DFT results

Q: What does PET-OMAD-S (machine-learned potential) give for trigonal Al₂NP [P3m1]?
A: The formation enthalpy is -0.70 eV per atom.